Within HSE06 on r2SCAN geometries, a Ga atom (bonded to 4 O at 1.82 to 1.88 Å) (the higher in coupling of 2 such) in amorphous gallium-zinc oxide (2:1 Ga:Zn) (quenched, defect-free, sample ID 6) (remark: such values missed their lab check; a learned potential made the glass) is found to have a ⁷¹Ga quadrupolar coupling constant C_Q of 18.1 MHz.
A Ga atom (bonded to 4 O; 3.95 Å from the defect) at an O vacancy (charge 0; the missing O was bonded to 1 In and 2 Ga; nearest metals In at 1.8 Å, Ga at 1.8 Å, Ga at 3.0 Å, Ga at 3.1 Å and Ga at 3.5 Å) in amorphous indium-gallium oxide (1:5 In:Ga) was studied in LAK on r2SCAN geometries (remark: such values missed their lab check; a learned potential made the glass), where its ⁷¹Ga quadrupolar coupling constant C_Q equals 17.0 MHz.
A Ga atom (neighbours O at 1.82, 1.83 and 1.85 Å; H at 1.58 Å; nearest metal Ga at 3.07 Å; 1.58 Å from the defect) at an O vacancy holding one H (charge +1; as H on metal; the missing O was bonded to 3 Ga; nearest metals Ga at 1.9 Å, Ga at 2.0 Å, Ga at 2.1 Å, Ga at 3.0 Å and Ga at 3.5 Å) in amorphous gallium-zinc oxide (5:1 Ga:Zn) was studied in LAK on r2SCAN geometries (remark: such values missed their lab check; a learned potential made the glass), where its ⁷¹Ga quadrupolar coupling constant C_Q equals 8.4 MHz and its asymmetry parameter η of the electric field gradient tensor equals 0.24.